Relaxed structures from a DFT study of the recoil ejection of N from the surface of initially bare Ru(0001), then modified (added N: 1.3 per nm²)

They can include metastable forms, forms that only their symmetry keeps from distorting, and reference structures, such as a clean host or a free molecule. Many lattices were held, and may come from another functional. Learned potentials proposed many of the starting structures, and made any amorphous part.

A slab (1 N and 60 Ru atoms), relaxed in r2SCAN with the first 24 atoms held:
61
Lattice="9.3427 0 0 -4.6713 8.091 0 0 0 23.5" pbc="T T F"
Ru 3.114 0 2
Ru 7.786 0 2
Ru 0.779 1.349 2
Ru 5.45 1.349 2
Ru -1.557 2.697 2
Ru 3.114 2.697 2
Ru 0.779 4.045 2
Ru 5.45 4.045 2
Ru -1.557 5.394 2
Ru 3.114 5.394 2
Ru -3.893 6.742 2
Ru 0.779 6.742 2
Ru 1.557 0 4.126
Ru 6.229 0 4.126
Ru -0.779 1.349 4.126
Ru 3.893 1.349 4.126
Ru 1.557 2.697 4.126
Ru 6.229 2.697 4.126
Ru -0.779 4.045 4.126
Ru 3.893 4.045 4.126
Ru -3.114 5.394 4.126
Ru 1.557 5.394 4.126
Ru -0.779 6.742 4.126
Ru 3.893 6.742 4.126
Ru 3.109 2.69 6.239
Ru -1.56 5.386 6.239
Ru 3.11 8.084 6.24
Ru 0.777 1.345 6.253
Ru 5.45 1.338 6.26
Ru 7.783 2.694 6.253
Ru 0.774 4.037 6.252
Ru 5.439 4.036 6.256
Ru 3.113 5.386 6.252
Ru 0.772 6.738 6.251
Ru 5.441 6.737 6.26
Ru -1.56 8.077 6.256
Ru 1.56 5.398 8.342
Ru 1.559 0.009 8.396
Ru 3.895 1.347 8.397
Ru -0.773 1.358 8.395
Ru 1.553 2.707 8.412
Ru 6.235 2.704 8.396
Ru -0.768 4.047 8.412
Ru 3.892 4.055 8.418
Ru 6.226 5.396 8.397
Ru -0.77 6.747 8.418
Ru 3.889 6.737 8.412
Ru 1.554 8.084 8.412
Ru 7.827 0.071 10.447
Ru 3.144 2.625 10.445
Ru -1.634 5.384 10.445
Ru 3.136 0.004 10.467
Ru 5.437 1.326 10.461
Ru 0.763 1.366 10.468
Ru -1.535 2.692 10.469
Ru 0.728 3.958 10.526
Ru 5.443 4.066 10.467
Ru 3.203 5.396 10.524
Ru 5.437 6.72 10.461
Ru 0.735 6.82 10.524
N 1.557 5.393 11.512
